{"formula": "TiTaNbC₃", "sg": "P3m1", "xc": "DFT-PBE", "density of states within about 0.4 eV of the Fermi level [states/eV per atom]": 0.329}